First-principles data

rupture of the Si–O bond in the Si(OH)2-O moiety of the Si(OH)2O(SiH2O)2 ring (a cluster mimicking strained SiO2) by H3PO4 in aqueous medium, 3 further explicit waters, etchant at 1 mol/L, associative path; ωB97M-V/SMD//B3LYP-D4 (remark: this method missed its lab check; the change with temperature is unreliable); Gibbs free energy of activation ΔG‡ at 80 °C for the greatest climb from the reactants or any previously reached minimum: 92.3 kJ mol⁻¹; log10(k_Eyring/s⁻¹) per bond at 80 °C with 1 mol/L etchant: -0.8; Gibbs free energy of activation ΔG‡ at 160 °C for the greatest climb from the reactants or any previously reached minimum: 110.6 kJ mol⁻¹; log10(k_Eyring/s⁻¹) per bond at 160 °C with 1 mol/L etchant: -0.4
the gas-phase dissociation OsH⁻ → Os⁻ + H; ωB97M-V//ωB97X-D3(BJ) (remark: not checked against measurements; a ground state's spin is unsure); D(0 K): 2.60 eV
H_i near the SiO2/Si0.75Ge0.25(110) interface, Si0.75Ge0.25 strained to Si, 0.6 Å into the Si0.75Ge0.25 from interface 2, bonded to 1 O at charge +1, bonded to 1 Si at charge -1; TASK (remark: one site in one model; a metastable level in HSE06; the same calculation in HSE06 missed its lab check); 0/-1 trap level above the Si0.75Ge0.25 valence band edge: 0.04 eV
HMe-amd adsorbed on Si-terminated IrSi(011) (axes b < a < c), HMe-amd: N,N'-dimethylacetamidine; optB88-vdW//rev-vdW-DF2 (remark: the same calculation in rev-vdW-DF2 missed its lab check); adsorption energy (negative values indicate binding): -2.23 eV; formation energy (gas-phase references: CH4, NH3, H2): 2.26 eV
a-In–Ga–Zn–O with cation ratio In:Ga:Zn = 3:1:2, O atom (bonded to 1 In and 2 Ga; 2.56 Å from the defect) at an O vacancy holding two H (charge 0; as two H on metals; the missing O was bonded to 2 In and 1 Ga; nearest metals Ga at 1.8 Å, In at 2.1 Å, In at 2.4 Å, Ga at 3.4 Å and Zn at 3.5 Å); LAK on r2SCAN geometries (remark: such values missed their lab check; a learned potential made the glass); ¹⁷O C_Q: 5.06 MHz
bare Mo(110), reaction MoO2Cl2 → MoO2Cl* + Cl* at a full inhibitor layer of (diethylamino)trimethylsilane (bound by SiMe3(NEt2) → C4H10N* + SiC3H9*; 1.3 per nm²), less one molecule per cell,, 1.54 nm² cell, gas at 10 Pa; transition-state theory on optB88-vdW//r2SCAN+rVV10 (remark: not checked against measurements; an upper limit; with estimated vibrations); log10 of the site-normalized net reaction rate in s⁻¹ at 250 °C, with competing channels neglected: 4.2; log10 of the site-normalized net reaction rate in s⁻¹ at 400 °C, with competing channels neglected: 4.2; log10 of the site-normalized net reaction rate in s⁻¹ at 550 °C, with competing channels neglected: 4.1
neutral La atom interacting with a neutral Au atom in vacuum, lowest electronic state found, relative to the separate atoms; scalar-relativistic LDA (remark: not checked against measurements); two-body interaction energy at 0.4 Å separation: 9256.3 eV; two-body interaction energy at 0.45 Å separation: 6472.4 eV; two-body interaction energy at 0.5 Å separation: 4678.1 eV; two-body interaction energy at 0.6 Å separation: 2579.7 eV; two-body interaction energy at 0.7 Å separation: 1477.4 eV; two-body interaction energy at 0.8 Å separation: 888.2 eV
gas-phase ionizing electron–CF3CHF collision yielding F + CF3CH⁺ + 2e with the ion in a rearranged structure, parent molecule: 1,2,2,2-tetrafluoroethyl radical; PBE0-D3(BJ)//ωB97X-D3(BJ) (remark: not checked against measurements); thermochemical threshold Eth(0 K): 12.70 eV
adsorbed molybdenum cluster of 4 atoms on clean α-Al2O3(0001), unreacted with the surface; PBEsol (remark: the same calculation in r2SCAN+rVV10 missed its lab check; the flat form isn't level); energy of the heaped or upright form less the flat-lying form: 0.02 eV
W(NtBu)2(NMe2)2 adsorbed on bare anatase TiO2(101), coverage 0.52 per nm², intact; r2SCAN+rVV10; total Bader charge summed over the adsorbate atoms, net of nuclear charge: 0.25 e; shift in the local vacuum level above the surface upon adsorption: -0.95 eV
reaction Ru(C2H5)Cp(CO)2* + O* → Ru(cyclo[CCHCHCHCH])(C2H5)(CO)2* + OH* on Ru(0001) precovered with 7.5 O per nm², 1.59 nm² cell; harmonic transition-state theory on optB88-vdW//rev-vdW-DF2 (remark: the same calculation in rev-vdW-DF2 missed its lab check on clean surfaces' barriers; an adsorbed state may be short-lived; a lower minimum lies just before the saddle; may be too fast, as any rise to the separated fragments isn't counted); lg(kf/s⁻¹) at 200 °C, site-normalised, unit coverages: 8.9; lg(kf/s⁻¹) at 300 °C, site-normalised, unit coverages: 9.6; lg(kf/s⁻¹) at 400 °C, site-normalised, unit coverages: 10.2
aqueous [Zr(C3H2O4)(OH)2(H2O)3] complex, distorted pentagonal bipyramidal, singlet, ligand bound by 2 carboxyl O; ligand, in any protonation state: malonate; B3LYP-D4/C-PCM with no outer waters; d(Zr–O_carboxyl): 2.151 Å; shortest zirconium–hydroxide bond length: 1.988 Å; longest Zr–OH bond length: 2.038 Å; minimum Zr–O(H2O) bond distance: 2.312 Å; longest Zr–O(H2O) bond: 2.360 Å
amorphous Si3N4 with NH2 and NH surface densities of 4.3 and 4.3 nm⁻², etch step (*N)SiF3 + HF(g) + H2O(g) → *NH + H2O(g) + SiF4(g) (HF breaking the last Si-N back bond, with H2O as the proton's relay; once the site has reacted with 2 HF; the site also has a dative bond to *NH2), at the Si that starts bonded to F at 1.61, F at 1.61, F at 1.63, N at 1.72 and N at 2.15 Å, whose 1.72 Å bond breaks, 1.16 nm² cell; transition-state theory on RPBE//r2SCAN+rVV10 (remark: r2SCAN+rVV10 missed its lab check on barriers; a higher saddle may lie on the way; its edge-sharing tetrahedra may be unusually reactive; one patch of a glass that a learned potential made; one site of one small amorphous model; the surface is metastable, as it has a lower form); log10(k/s⁻¹) for barrier crossing from the adsorbed state at 25 °C: -13.9; log10(k/s⁻¹) for barrier crossing from the adsorbed state at 250 °C: -3.0; log10(k/s⁻¹) for barrier crossing from the adsorbed state at 600 °C: 2.8
amorphous In-Ga-Zn oxide (In:Ga:Zn = 2:1:1), O atom (bonded to 3 In and 1 Zn; to 3 In and 1 Ga without the defect; 2.70 Å from the defect) at interstitial H (charge -1; as a hydroxyl; nearest metals Ga at 2.5 Å, Ga at 2.6 Å, In at 2.7 Å, In at 2.7 Å and In at 2.8 Å); HSE06 on r2SCAN geometries (remark: such values missed their lab check; a learned potential made the glass; metals trap two of the electrons, and in HSE06 such forms are almost never as stable as charge +1; includes a lasting rearrangement of the glass); ¹⁷O C_Q: -1.46 MHz
hafnium disilicide (HfSi2) (Cmcm), chemical (antisite) disorder, long-range order parameter 0.76, where 1 is ordered and 0 random, atoms at rest, averaged over directions; PBEsol + Kubo-Greenwood (remark: not checked against measurements; the lattice partly rebuilt itself on relaxing); residual electrical resistivity: 168 μΩ cm
clean Ru(0001) vs. a-Si3N4, σ(NH2) = 4.3 nm⁻², σ(NH) = 4.3 nm⁻², initial uptake of bis(ethylcyclopentadienyl)ruthenium after the inhibitor benzaldehyde (100 Pa; a layer with a one-molecule gap in each cell wherever it stays), precursor at 10 Pa; transition-state theory on optB88-vdW//r2SCAN+rVV10 (no better than guessing on published processes) (remark: r2SCAN+rVV10 missed its lab check on sticking probabilities; first steps on ideal surfaces, not a film's selectivity; one patch of a glass that a learned potential made; the slab has a lower form; this approach missed its lab check on selectivity; uptake on Ru(0001) may be too high; uptake on Si3N4 is rough); log10[uptake rate on Ru(0001) / uptake rate on Si3N4] at 150 °C: 20.4; log10[uptake rate on Ru(0001) / uptake rate on Si3N4] at 250 °C: 17.4; log10[uptake rate on Ru(0001) / uptake rate on Si3N4] at 350 °C: 14.9
the gas-phase dissociative ionization e⁻ + In(OMe) → In + OCH3⁺ (rearranged) + 2 e⁻; CCSD(T)//ωB97X-D3(BJ) (remark: not checked against measurements); thermochemical threshold Eth(0 K): 10.61 eV
SiCl(CH3)3 on Co(0001); RPBE//rev-vdW-DF2 (remark: the same calculation in rev-vdW-DF2 missed its lab check); adsorption energy (negative values indicate binding): 0.33 eV; ΔEf [CH4(g)/SiH4(g)/HCl(g)/H2(g) reference]: 0.42 eV
a shorted capacitor of tetragonal (P4mm) PbTiO3 (001) between SrO-ended SrRuO3(001) electrodes, 17 cation planes thick, ending in TiO2, cubic perovskite SrRuO3 strained to fit the film, abrupt single-domain model, planes counted from the interface that the polarization points away from; r2SCAN+rVV10 (remark: not checked against measurements); out-of-plane polar shift between the cation and anion sublattices at cation layer 13: 0.17 Å; out-of-plane polar shift between the cation and anion sublattices at cation layer 14: 0.19 Å; out-of-plane polar shift between the cation and anion sublattices at cation layer 15: 0.17 Å; out-of-plane polar shift between the cation and anion sublattices at cation layer 16: 0.20 Å; out-of-plane polar shift between the cation and anion sublattices at cation layer 17: 0.13 Å
B2 ruthenium monoaluminide (Pm-3m), Pt_Al center; PBEsol (remark: not checked against measurements); diagonal component of the isotropic elastic dipole tensor, P11 = P22 = P33 (positive for lattice expansion): 4.4 eV
a free-standing (001) film of 6 cation layers cut from polar orthorhombic (Pca21) HfO2, polar axis c, with 1 HF taken up on each face per 26 Å² cell, faces named by its polarization as cut; HSE06 on r2SCAN+rVV10 geometries (remark: not checked against measurements; the film left that phase as it relaxed, and what it became depends on the search); slab energy in excess of the bulk crystal and free HF at 0 K, divided by the total area of both surfaces: 0.194 J/m^2; formation energy relative to monoclinic P21/c bulk and gas-phase HF at 0 K: 125.3 meV per cation
tantalum(IV) carbide (TaC) (Fm-3m), Li diffusion by exchange with a vacancy, on Ta's site, paired with a vacancy of Ta; r2SCAN; Q_Bader(Li), lowest-energy state: 0.88 e; Li magnetic moment in the lowest-energy configuration: 0.0 μB; ground-state relaxation volume: -3.9 Å3; nearest lithium-carbon separation in the lowest-energy state: 2.26 Å
intermediate in the aqueous cleavage of the Sn-O bond of Sn(OH)3-OGa(OH)2(H2O) (a cluster model of an oxide of In, Ga, Zn or Sn, such as IGZO or ITO) by F⁻, 3 further explicit waters, etchant at 1 mol/L, a path on which the metal first binds the new group; at this point: with the bond whole and a new group other than water on the metal; B3LYP-D4/C-PCM; Sn(central)–O(leaving) bond length: 2.150 Å; interatomic distance between Sn and F in the new bond: 2.030 Å; angle between the newly formed bond and the leaving-group bond: 171 deg
Au (Fm-3m), 1/2⟨110⟩ 60° dislocation, Burgers vector 1/2⟨110⟩, line along ⟨110⟩, glide plane (111), dipole array with cores 22 Å apart; PBEsol (remark: not checked against measurements); minimum relative change in atomic Voronoi volume at the dislocation core, relative to bulk: -1.3 %; most positive relative deviation of a core atom's Voronoi cell volume from its bulk value: 4.7 %; distance over which the edge component of the slip rises from 25% to 75% of its total: 12.7 Å